{"compound": "Fe2PCl", "system": "ultrathin sheet, +0.5% uniaxial strain along the shortest lattice vector", "method": "DFT-PBE", "remark": "doubtful: the cells may differ in a second way, such as a distortion that only some of them made, so their differences needn't come from the stated change", "WF [eV]": 5.49}
{"compound": "trigonal hafnium dioxide", "space_group": "P3121", "system": "shear strain of +3% between the [11-20] and [1-100] directions", "experimental value": "HfO2 (phase not stated): band gap = 5.6 eV (approximate, gate dielectric)", "method": "DFT-PBEsol", "calculated energy band gap [eV]": 4.52}
{"compound": "cubic Ca2OsGaO6", "space_group": "Fm-3m", "method": "MACE-MPA-0 (machine-learned potential)", "remark": "not the ground state", "isotropic shear modulus μ (Hill approximation) [GPa]": 61.41, "Hill Young's modulus EH [GPa]": 163.8, "elastic stiffness constant C11 [GPa]": 258.9, "elastic stiffness constant C12 [GPa]": 116.8, "elastic stiffness constant C44 [GPa]": 55.73, "Hill-averaged Poisson ratio": 0.334}
{"compound": "C14 YOs2", "system": "-4.5% biaxial strain in (0001), no Poisson relaxation", "method": "DFT (LDA)", "mean density of states in a window of roughly ±0.4 eV centred on EF [states/eV per atom]": 0.708, "strain-induced change in total energy [meV per atom]": 142.0, "average in-plane normal stress (+ tensile, − compressive) [GPa]": -32.99}
{"compound": "monoclinic Si5C3", "space_group": "Cm", "system": "shear strain of +0.75% between the [001] and [010] directions", "method": "optB88-vdW", "mean density of states in a window of roughly ±0.2 eV centred on EF [states/eV per atom]": 0.100, "strain-induced change in total energy [meV per atom]": 0.285, "shear stress τ [GPa]": 0.965}
{"compound": "tetragonal ZnCdTe2", "space_group": "P-4m2", "method": "MACE-MPA-0 (machine-learned potential)", "formation enthalpy [eV per atom]": -0.48}
{"compound": "2H beta-gallium(II) selenide", "system": "P = 1.5 GPa", "experimental value": "GaSe (hexagonal, P63/mmc) at ambient pressure: hole mass = 0.2 m_e (along c)", "method": "r2SCAN+D3(BJ)", "mh* (harmonic average over directions) [m0]": 0.258}
{"compound": "α-Bi2SeO5", "space_group": "Aem2", "method": "rev-vdW-DF2", "calculated energy band gap [eV]": 2.78}